Calculated properties

Calculations on an In atom (with a share of the trapped electrons; neighbours O at 2.13, 2.19, 2.21 and 2.34 Å; nearest metal Ga at 2.72 Å; 2.93 Å from the defect) at interstitial H (charge -1; as a hydroxyl; nearest metals Zn at 2.4 Å, In at 2.5 Å, In at 2.5 Å, In at 2.6 Å and In at 2.9 Å) in amorphous In-Ga-Zn oxide (In:Ga:Zn = 2:3:1) with HSE06 on r2SCAN geometries (remark: such values missed their lab check, which had only other elements; a learned potential made the glass; metals trap two of the electrons, and in HSE06 such forms are almost never as stable as charge +1; includes a lasting rearrangement of the glass) yield a ¹¹⁵In quadrupole coupling C_Q (eQV_zz/h) of 246 MHz and an EFG tensor asymmetry of 0.56. With DFT (r2SCAN), we obtain for an In atom (bonded to 6 O at 2.10 to 2.44 Å) in In-Ga-Zn oxide (amorphous, 3:1:1 metal atomic ratio) (defect-free, quenched sample 3) (remark: such values missed their lab check, which had only other elements; a learned potential made the glass) a ¹¹⁵In quadrupole coupling C_Q (eQV_zz/h) of -274 MHz and an EFG tensor asymmetry of 0.31. With LAK on r2SCAN geometries, we obtain for an In atom (bonded to 6 O; to 5 O without the defect; 2.98 Å from the defect) at interstitial H (charge +1; as a hydroxyl; nearest metals Zn at 2.3 Å, In at 2.6 Å, In at 2.6 Å, Zn at 2.6 Å and In at 3.0 Å) in In-Ga-Zn oxide (amorphous, 4:2:3 metal atomic ratio) (remark: such values missed their lab check, which had only other elements; a learned potential made the glass; the structure isn't a minimum in HSE06; includes a lasting rearrangement of the glass) a ¹¹⁵In quadrupole coupling C_Q (eQV_zz/h) of 311 MHz. With DFT (r2SCAN), we obtain for an In atom (with a share of the trapped electrons; neighbours O at 2.07, 2.13 and 2.13 Å; H at 2.34 Å; nearest metal In at 2.97 Å; 1.66 Å from the defect) at an O vacancy holding one H (charge -1; as H on metal; the missing O was bonded to 3 In and 1 Zn; nearest metals In at 1.7 Å, In at 2.0 Å, In at 2.3 Å, In at 3.5 Å and In at 3.9 Å) in In-Ga-Zn oxide (amorphous, 10:1:1 metal atomic ratio) (remark: such values missed their lab check, which had only other elements; a learned potential made the glass; it may ionize in a larger cell; metals trap two of the electrons, and in HSE06 such forms are almost never as stable as charge +1; the sign means little, as η is near 1) a ¹¹⁵In quadrupole coupling C_Q (eQV_zz/h) of 214 MHz and an EFG tensor asymmetry of 0.86. With DFT (r2SCAN), we obtain for an In atom (bonded to 6 O; 3.09 Å from the defect) at interstitial H (charge +1; as a hydroxyl; nearest metals Zn at 2.2 Å, Zn at 2.5 Å, In at 2.6 Å, In at 2.7 Å and Ga at 2.9 Å) in In-Ga-Zn oxide (amorphous, 5:1:6 metal atomic ratio) (remark: such values missed their lab check, which had only other elements; a learned potential made the glass) a ¹¹⁵In quadrupole coupling C_Q (eQV_zz/h) of -191 MHz and an EFG tensor asymmetry of 0.74. Calculations on an In atom (bonded to 6 O at 2.05 to 2.31 Å) in In-Ga-Zn oxide (amorphous, 2:1:2 metal atomic ratio) (defect-free, quenched sample 1) with HSE06 on r2SCAN geometries (remark: such values missed their lab check, which had only other elements; a learned potential made the glass) yield a ¹¹⁵In quadrupole coupling C_Q (eQV_zz/h) of 186 MHz. With DFT (r2SCAN), we obtain for an In atom (bonded to 5 O; to 6 O without the defect; 2.27 Å from the defect) at an O vacancy (charge +2; the missing O was bonded to 2 In and 2 Zn; nearest metals Zn at 1.9 Å, In at 2.2 Å, In at 2.3 Å, Zn at 2.5 Å and In at 3.6 Å) in amorphous In-Ga-Zn oxide (In:Ga:Zn = 3:1:2) (remark: such values missed their lab check, which had only other elements; a learned potential made the glass) a ¹¹⁵In quadrupole coupling C_Q (eQV_zz/h) of 165 MHz and an EFG tensor asymmetry of 0.82. Calculations on an In atom (with a share of the trapped electrons; neighbours O at 2.18, 2.19, 2.23 and 2.56 Å; nearest metal In at 2.95 Å; 1.73 Å from the defect) at an O vacancy holding one H (charge -1; as H on metal; the missing O was bonded to 2 In and 1 Ga; nearest metals In at 1.7 Å, In at 1.8 Å, In at 2.1 Å, In at 3.0 Å and In at 3.6 Å) in In-Ga-Zn oxide (amorphous, 4:1:1 metal atomic ratio) with HSE06 on r2SCAN geometries (remark: such values missed their lab check, which had only other elements; a learned potential made the glass; it may ionize in a larger cell; metals trap two of the electrons, and in HSE06 such forms are almost never as stable as charge +1) yield a ¹¹⁵In quadrupole coupling C_Q (eQV_zz/h) of 200 MHz and an EFG tensor asymmetry of 0.64.